## Si(100)-(2×1):H with one H on each dimer atom, etch step (*Si)2(*SiH)SiCl + HCl(g) → (*Si)(*SiH)SiCl2 + *SiH (HCl breaking the Si-Si back bond), 1.18 nm² slab cell
HSE06-D3(BJ)//r2SCAN+rVV10 results
remark: r2SCAN+rVV10 missed its lab check on barriers; other bonds change too
barrier height measured from the adsorbed state: 1.67 eV
E_TS relative to the separated reactants: 1.43 eV
E_b,rev: 1.52 eV
overall activation barrier (maximum energy increase from any state to a subsequent one): 1.67 eV

## amorphous Ta₂O₅ with 4.7×10¹⁴ OH/cm², reaction [C5H7O2]* + Ru(EtCp)2 → EtCp* + [C5H7O2]Ru(EtCp)* (Ru(EtCp)2 = bis(ethylcyclopentadienyl)ruthenium) at a full inhibitor layer of acetylacetone (enol) (bound by Hacac + OH* → C5H7O2* + H2O; 3.1 per nm²), in-plane cell area 1.27 nm²
rev-vdW-DF2//r2SCAN+rVV10 results
remark: not checked against measurements; a higher saddle may lie on the way; crowded by its periodic images; from a constrained structure, not a true saddle; one patch of a glass that a learned potential made; the constraint may raise the top; the slab has a lower form
barrier height measured from the adsorbed state: 4.41 eV

## amorphous HfO2 with 6.7 OH per nm², reaction O-HfCl3* + H2O → O-HfCl2(OH)* + HCl (co-reactant's ligand exchange; following O-H* + HfCl4 → O-HfCl3* + HCl; the grafted Hf is bonded to one O and one OH of the surface), 1.19 nm² cell
rev-vdW-DF2//r2SCAN+rVV10 results
remark: r2SCAN+rVV10 missed its lab check on barriers; one patch of a glass that a learned potential made; the barrier may be largely the molecule's release from another site
ΔE‡ (from the adsorbed state): 0.84 eV
TS energy vs. separated reactants: 0.05 eV
reverse barrier from an intermediate: 0.21 eV
overall energy barrier including desorption (largest rise from any state to a later one): 1.16 eV

## Cu2O(100) with 5.6 bridging OH per nm² (a model of copper's native oxide), carrying the product of O-H* + RuO4 → O-RuO3(OH)*, reaction RuO3(OH)* + H2 → (RuO3(OH)·H2)* (with its H-H bond parted), 1.43 nm² cell
HSE06-D3(BJ)//r2SCAN+rVV10 results
remark: not checked against measurements; the precursor's own reaction is doubtful
barrier height measured from the adsorbed state: 1.10 eV
apparent activation energy relative to the separated reactants: 0.99 eV
reaction energy with the products still adsorbed, referenced to the separated reactants: -2.68 eV

## α-quartz SiO2(0001) with 9.7 geminal silanols per nm², etch step (*O)Si(OH)3 + HCOOH(g) → *OH + Si(OCHO)(OH)3(g) (HCOOH breaking the last Si-O back bond; once the site has reacted with 1 H2O), 1.44 nm² cell
RPBE//r2SCAN+rVV10 results
remark: r2SCAN+rVV10 missed its lab check on barriers
barrier height measured from the adsorbed state: 3.05 eV
E_TS relative to the separated reactants: 2.62 eV
barrier for the reverse step, starting from the adsorbed products: 2.48 eV

## Cl-terminated Ge(001)-(2×1) except at the reaction site, reaction Cl* + H* → HCl(g) (recombinative desorption) at the two atoms of one dimer (Ge-Cl and Ge-H), in-plane supercell area 2.56 nm²
HSE06-D3(BJ)//r2SCAN+rVV10 results
remark: r2SCAN+rVV10 missed its lab check on barriers
E_a: 1.61 eV
ΔE‡_rev (adsorbed products): 0.19 eV
overall energy barrier including desorption (largest rise from any state to a later one): 1.92 eV

## clean Cu(111), reaction Hf(OtBu)4 → C16H35HfO4* + H* (by C-H scission; Hf(OtBu)4 = tetrakis(tert-butoxo)hafnium), in-plane cell area 1.48 nm²
optB88-vdW//r2SCAN+rVV10 results
remark: r2SCAN+rVV10 missed its lab check on barriers
barrier height measured from the adsorbed state: 1.44 eV
apparent activation energy relative to the separated reactants: 0.15 eV

## Si0.5Ge0.5(100)-(2×1), with one H on each dimer atom, reaction Si-H* + AlMe2(OiPr) → Si-AlMe(OiPr)* + CH4 (ligand exchange on a hydrogen-ended surface), 1.22 nm² cell
r2SCAN+rVV10 results
remark: not checked against measurements; one random arrangement of the alloy
ΔE‡ (from the adsorbed state): 1.11 eV
TS energy vs. separated reactants: 0.52 eV
ΔE‡_rev (adsorbed products): 1.54 eV
overall energy barrier including desorption (largest rise from any state to a later one): 1.11 eV

## adsorbate-free InAs(001)-β2(2×4), reaction 2 As (top layer) → As2(g) + a dimer vacancy (desorption of a group V dimer) at the two atoms of one dimer (bare As and bare As), top-layer dimer, 2.96 nm² cell
RPBE//r2SCAN+rVV10 results
remark: not checked against measurements; for the first to leave a perfect terrace; no saddle was found
E_a: 1.95 eV

## amorphous TiO2 with 4.1 OH per nm², reaction O-H* + HfCpCl3 → O-Hf(C5H5)Cl2* + HCl (HfCpCl3 = trichloro(cyclopentadienyl)hafnium), 1.46 nm² cell
optB88-vdW//r2SCAN+rVV10 results
remark: r2SCAN+rVV10 missed its lab check on barriers; one patch of a glass that a learned potential made
barrier height measured from the adsorbed state: 0.57 eV
apparent activation energy relative to the separated reactants: -1.13 eV

## a-Al₂O₃, reaction Al-O + H2O → Al-OH + H-O of one molecule with one Al-O bond, for one 1.72 Å Al–O bond chosen for its low-energy transition state, attacked Al coordinated by 4 O, leaving O by 3 Al, Al–O–Al angles 127° and 148° to that bond
rev-vdW-DF2 on r2SCAN+rVV10 geometries results
remark: barely checked against measurements; a learned potential made the glass; other bonds change too; probably about 0.2 eV too low, to judge by coupled cluster on molecules; the search is unsure in glasses with a metal; includes the molecule's move from another atom, where it may react more easily; the attacked bond doesn't fully break; a higher saddle may lie on the way
E_TS − E(lowest state of the molecule beside the bond): 0.58 eV

## otherwise H-passivated 4H-SiC(0001), reaction H(g) + F* → HF(g) (abstraction by a radical) at a surface Si atom, H on an adjacent Si, 0.98 nm² surface cell
HSE06-D3(BJ)//r2SCAN+rVV10 results
remark: r2SCAN+rVV10 missed its lab check on barriers
ΔE‡ (from the adsorbed state): 1.50 eV
TS energy vs. separated reactants: 1.47 eV
ΔE‡_rev (adsorbed products): 0.97 eV
overall energy barrier including desorption (largest rise from any state to a later one): 1.50 eV

## amorphous Si₃N₄ surface with 4.3 NH₂ nm⁻² and 4.3 NH nm⁻², reaction OctSH → C8H17S* + H* (by S-H scission, opening one of the surface's Si-N bonds; OctSH = 1-octanethiol), in-plane cell area 2.33 nm²
optB88-vdW//r2SCAN+rVV10 results
remark: r2SCAN+rVV10 missed its lab check on barriers; its edge-sharing tetrahedra may be unusually reactive; one patch of a glass that a learned potential made; the slab has a lower form
barrier height measured from the adsorbed state: 1.03 eV
apparent activation energy relative to the separated reactants: -0.20 eV

## GaN(0001) with a mixed termination of 75% Ga–NH₂ and 25% Ga–NH₃, etch step *Ga + *NH2 + HF(g) → *Ga-F + NH3(g) (HF turning NH2 into NH3), 1.05 nm² slab cell
HSE06-D3(BJ)//r2SCAN+rVV10 results
remark: not checked against measurements; a barrierless path may exist; a higher saddle may lie on the way; the polar slab has an unscreened field; the saddle covers only a later part of the step
E_a from the initial state of the path: 1.15 eV
E_TS relative to the separated reactants: 0.27 eV

## bare cubic TaN(100), distorted, etch step *NH + HCl(g) → Cl (on 1 Ta) + *NH-H (HCl splitting its H-Cl bond; once the site has reacted with 1 HCl), 1.54 nm² slab cell
RPBE//r2SCAN+rVV10 results
remark: not checked against measurements; a barrierless path may exist; its electronic state is in doubt; the ideal slab's distortion is peculiar to this cell
barrier height measured from the adsorbed state: 0.31 eV
E_TS relative to the separated reactants: 0.49 eV
E_b,rev: 2.21 eV
overall activation barrier (maximum energy increase from any state to a subsequent one): 0.49 eV

## hydroxylated monoclinic ZrO2(-111), with 4.5 bridging OH per nm², reaction C6H11O* + H2O → C6H12O + OH* at a full inhibitor layer of 3-hexyne (bound by hexyne + H* → C6H11*; 3.0 per nm²), 1.33 nm² cell
ωB97M-V//r2SCAN+rVV10 results
remark: r2SCAN+rVV10 missed its lab check on layers' densities and losses; the top comes before the co-reactant splits
barrier height measured from the adsorbed state: 1.57 eV
apparent activation energy relative to the separated reactants: 0.34 eV